compound  symmetry  method  volume [Å³ per atom]
hexagonal AlAuB4  P6/mmm, No. 191  MS2  9